Simulation summary

r2SCAN meta-GGA run on ZrN (zirconium nitride) (Fm-3m, cubic), relaxed [111] tensile loading at a fixed hydrostatic pressure of 8 GPa, with the pressurized crystal as the stress and strain reference (remark: past the first instability in r2SCAN) finished: volume change (at 37.5% tensile strain) = 23.9 %, volume change (at 40% tensile strain) = 25.8 %, volume change (at 42.5% tensile strain) = 27.3 %, volume change (at 45% tensile strain) = 28.8 %, volume change (at 47.5% tensile strain) = 29.7 %
r2SCAN meta-GGA run on BAs (F-43m, cubic), relaxed [111] tensile loading at a fixed hydrostatic pressure of 4 GPa, with the pressurized crystal as the stress and strain reference finished: volume change (at 15% tensile strain) = 13.1 %, volume change (at 17.5% tensile strain) = 15.5 %, volume change (at 20% tensile strain) = 17.8 %
r2SCAN meta-GGA run on BeSe (beryllium selenide) (F-43m, cubic), stretched along [100], otherwise unconstrained (remark: past the first instability in r2SCAN) finished: volume change (at 30% tensile strain) = 20.3 %, volume change (at 32.5% tensile strain) = 22.6 %, volume change (at 35% tensile strain) = 25.0 %, volume change (at 37.5% tensile strain) = 27.6 %, volume change (at 40% tensile strain) = 30.2 %, volume change (at 42.5% tensile strain) = 32.9 %
r2SCAN meta-GGA run on Ag (Fm-3m), in shear on (111) along [-1-12], other stresses relaxed finished: volume change (at 1.4% shear strain) = 0.0 %, volume change (at 3.5% shear strain) = 0.0 %, volume change (at 7% shear strain) = 0.2 %, volume change (at 10.5% shear strain) = 0.5 %
r2SCAN meta-GGA run on TiN (titanium nitride) (Fm-3m, cubic), ordered alloy with Cr substituting for 1 of 8 Ti atoms, neutral Ti7CrN8 cell of symmetry Fm-3m, in tension along [100], other stresses relaxed (remark: the magnetic moment jumps along the path) finished: volume change (at 1% tensile strain) = 0.6 %, volume change (at 2.5% tensile strain) = 1.6 %, volume change (at 5% tensile strain) = 3.3 %, volume change (at 6.2% tensile strain) = 4.1 %, volume change (at 7% tensile strain) = 4.7 %
r2SCAN meta-GGA run on Al-Sc compound Al3Sc (Pm-3m, cubic), L12 phase, under P = −2 GPa, tensile loading along [111], remaining stress components relaxed, stress and strain referred to the hydrostatic state finished: volume change (at 15% tensile strain) = 12.1 %, volume change (at 17.5% tensile strain) = 14.2 %, volume change (at 20% tensile strain) = 16.4 %, volume change (at 22.5% tensile strain) = 18.6 %
r2SCAN meta-GGA run on Ge (Fd-3m, cubic), ordered alloy with Ti substituting for 1 of 16 Ge atoms, charge-neutral Ge15Ti cell with F-43m symmetry, sheared on the (111) plane in the [11-2] direction, remaining stresses relaxed to zero finished: volume change (at 21% shear strain) = -1.0 %, volume change (at 24.5% shear strain) = -1.6 %, volume change (at 26.2% shear strain) = -2.0 %
r2SCAN+rVV10 run on WS2 (tungsten sulfide) (P63/mmc, hexagonal), 2H, (0001)[2-1-10] shear, all other stress components relaxed finished: volume change (at 8.8% shear strain) = 1.4 %, volume change (at 10.5% shear strain) = 1.7 %
r2SCAN meta-GGA run on Ni-Al compound NiAl (Pm-3m, cubic), under uniaxial strain perpendicular to (110), in-plane lattice parameters fixed (remark: past the first instability in r2SCAN) finished: volume change (at 12% tensile strain) = 12.0 %, volume change (at 15% tensile strain) = 15.0 %, volume change (at 18% tensile strain) = 18.0 %, volume change (at 21% tensile strain) = 21.0 %, volume change (at 24% tensile strain) = 24.0 %, volume change (at 27% tensile strain) = 27.0 %
DFT (PBEsol) run on Ni-Al compound Ni3Al (Pm-3m, cubic), L12-ordered, fully relaxed [111] tensile test (remark: past the first instability in PBEsol) finished: volume change (at 27.5% tensile strain) = 20.3 %, volume change (at 30% tensile strain) = 22.3 %
r2SCAN meta-GGA run on Pd2Si (palladium silicide) (P-62m, hexagonal), structure type Fe2P, shear plane (01-10), shear direction [0001], other σij = 0 (remark: past the first instability in r2SCAN) finished: volume change (at 10.5% shear strain) = 0.8 %, volume change (at 14% shear strain) = 1.5 %, volume change (at 15.8% shear strain) = 1.9 %, volume change (at 16.7% shear strain) = 2.1 %, volume change (at 17.5% shear strain) = 2.3 %, volume change (at 17.9% shear strain) = 2.9 %
r2SCAN meta-GGA run on W (Pm-3n, cubic), A15 crystal, shear plane (001), shear direction [110], cell otherwise free to relax (remark: the structure may change to another form before the highest stress; past the first instability in r2SCAN) finished: volume change (at 29.8% shear strain) = 2.1 %, volume change (at 31.5% shear strain) = 2.4 %, volume change (at 35% shear strain) = 2.9 %, volume change (at 38.5% shear strain) = 3.6 %, volume change (at 42% shear strain) = 4.3 %, volume change (at 43.8% shear strain) = 4.6 %
r2SCAN meta-GGA run on ZrB2 (zirconium boride) (P6/mmm, hexagonal), AlB2 structure, under uniaxial tensile stress along [2-1-10] (remark: past the first instability in r2SCAN) finished: volume change (at 27.5% tensile strain) = 20.0 %, volume change (at 30% tensile strain) = 21.8 %, volume change (at 32.5% tensile strain) = 23.7 %
r2SCAN meta-GGA run on GaN (P63mc), ordered alloy with Si on 1 of 8 Ga sites, wurtzite structure, neutral Ga7SiN8 cell of symmetry P3m1, in tension along [0001], other stresses relaxed finished: volume change (at 12.5% tensile strain) = 8.0 %, volume change (at 13.1% tensile strain) = 8.5 %, volume change (at 13.8% tensile strain) = 9.1 %, volume change (at 15% tensile strain) = 10.4 %
r2SCAN meta-GGA run on Co-Al compound CoAl (Pm-3m, cubic), relaxed [111] tensile loading at a fixed hydrostatic pressure of 8 GPa, with the pressurized crystal as the stress and strain reference (remark: run without spin, though a magnetic state lies lower at the highest stress) finished: volume change (at 15% tensile strain) = 8.6 %, volume change (at 17.5% tensile strain) = 9.9 %, volume change (at 20% tensile strain) = 11.1 %, volume change (at 22.5% tensile strain) = 12.3 %, volume change (at 25% tensile strain) = 13.4 %, volume change (at 27.5% tensile strain) = 14.6 %
r2SCAN meta-GGA run on CuAl2 (I4/mcm), C16 structure, in shear on (011) along [11-1], other stresses relaxed finished: volume change (at 14% shear strain) = 1.2 %, volume change (at 17.5% shear strain) = 1.8 %, volume change (at 21% shear strain) = 2.6 %, volume change (at 22.6% shear strain) = 3.0 %, volume change (at 24.5% shear strain) = 3.4 %, volume change (at 28% shear strain) = 4.5 %
r2SCAN meta-GGA run on InP (F-43m), ordered alloy with Ga on 1 of 8 In sites, neutral In7GaP8 cell of symmetry F-43m, in tension along [111], other stresses relaxed finished: volume change (at 1% tensile strain) = 0.6 %, volume change (at 2.5% tensile strain) = 1.4 %, volume change (at 5% tensile strain) = 3.0 %, volume change (at 7.5% tensile strain) = 4.6 %, volume change (at 10% tensile strain) = 6.4 %, volume change (at 12.5% tensile strain) = 8.4 %
r2SCAN meta-GGA run on ZnO (P63mc), wurtzite structure, in uniaxial strain normal to (11-20), lateral lattice held finished: volume change (at 1.2% tensile strain) = 1.2 %, volume change (at 3% tensile strain) = 3.0 %, volume change (at 6% tensile strain) = 6.0 %, volume change (at 9% tensile strain) = 9.0 %, volume change (at 12% tensile strain) = 12.0 %, volume change (at 15% tensile strain) = 15.0 %
r2SCAN meta-GGA run on VC (Fm-3m), in tension along [111], other stresses relaxed (remark: run without spin, though a magnetic state lies lower at the highest stress; past the first instability in r2SCAN) finished: volume change (at 25% tensile strain) = 12.8 %, volume change (at 27.5% tensile strain) = 13.7 %, volume change (at 30% tensile strain) = 14.7 %, volume change (at 32.5% tensile strain) = 15.3 %, volume change (at 35% tensile strain) = 15.6 %, volume change (at 37.5% tensile strain) = 15.8 %
r2SCAN meta-GGA run on Mo3Si (molybdenum silicide) (Pm-3n, cubic), Cr3Si structure, under uniaxial tensile stress along [100] finished: volume change (at 1% tensile strain) = 0.5 %, volume change (at 2.5% tensile strain) = 1.4 %, volume change (at 5% tensile strain) = 2.8 %, volume change (at 7.5% tensile strain) = 4.2 %, volume change (at 10% tensile strain) = 5.7 %, volume change (at 12.5% tensile strain) = 7.2 %
r2SCAN meta-GGA run on TaC (tantalum carbide) (Fm-3m, cubic), stretched along [110], otherwise unconstrained (remark: past the first instability in r2SCAN) finished: volume change (at 10% tensile strain) = 5.1 %, volume change (at 12.5% tensile strain) = 6.4 %, volume change (at 15% tensile strain) = 7.7 %, volume change (at 17.5% tensile strain) = 8.8 %, volume change (at 20% tensile strain) = 9.9 %, volume change (at 22.5% tensile strain) = 10.9 %
r2SCAN meta-GGA run on Cu-Zn compound CuZn (Pm-3m, cubic), under (112)[-1-11] shear, all other stress components relaxed finished: volume change (at 1.4% shear strain) = 0.0 %, volume change (at 3.5% shear strain) = 0.0 %, volume change (at 4.4% shear strain) = 0.0 %, volume change (at 5.2% shear strain) = 0.0 %, volume change (at 5.7% shear strain) = 0.0 %, volume change (at 6.1% shear strain) = 0.0 %
r2SCAN meta-GGA run on PdSi (palladium silicide) (Pnma, orthorhombic), MnP structure with b < a < c, sheared on the (101) plane in the [010] direction, remaining stresses relaxed to zero finished: volume change (at 15.8% shear strain) = 1.7 %, volume change (at 17.5% shear strain) = 2.4 %
DFT (PBEsol) run on Co-Fe compound CoFe (Pm-3m, cubic), under (110)[1-11] shear, all other stress components relaxed finished: volume change (at 17.5% shear strain) = 0.0 %, volume change (at 19.2% shear strain) = -0.1 %, volume change (at 21% shear strain) = -0.2 %